DFT results

rev-vdW-DF2 gives MgZn3Si4As8 [P1] a calculated minimum vertical band gap of 1.031 eV.
B3PW91 gives Sc2InN3 [Immm] (at 15 GPa) a calculated Eg of 2.5 eV.